Computed values

According to HSE06 hybrid DFT, Ga₃In₃AsP₂Sb₃ [Pm, monoclinic] (remark: doubtful: it includes the strain energy of another functional's geometry) has an energy of mixing from InGaAsSb and InGaPSb in the Pm structure of 3.484 meV/atom.